Simulation summary

beta-gallium(III) oxide, Zn–Fe defect pair (Zn_Ga–Fe_Ga), charge +1, spin 3/2, on the Ga site with 4 O at a mean 1.84 Å and the Ga site with 6 O at a mean 2.00 Å, about C1 symmetry, nucleus: Fe with 6 O at 1.72 to 2.00 Å, part of the defect and with the most spin by PBEsol on HSE06 geometries (remark: transition-metal guests' couplings missed their lab check; the ground state is unsure; the orbital term is left out, and may be large) => isotropic ⁵⁷Fe hyperfine coupling a -12.5 MHz, axial ⁵⁷Fe hyperfine coupling b (A∥ = a + 2b) 0.91 MHz